crystal & space group & case & functional & result \\
\hline
orthorhombic Zr$_4$P$_3$O & Cmmm, no. 65 & - & SOGGA & E$_{form}$ -1.6 eV/atom \\
orthorhombic W$_2$Mo$_2$CrC$_5$ & Amm2, no. 38 & -1.5% equibiaxial strain in (001) & PBEsol & cell volume per atom 10 A^3/atom \\
rhombohedral V$_6$CSb & R-3, no. 148 & - & MACE-MPA-0 (machine-learned potential) & cell volume per atom 13 A^3/atom \\
Ba2HfOS3 & Immm & -0.5% biaxial strain in the (001) plane & PBEsol & ΔE vs. the undeformed cell 0.834 meV/atom; average in-plane stress (σ$_{xx}$ + σ$_{yy}$)/2 (tensile > 0) -1.055 GPa \\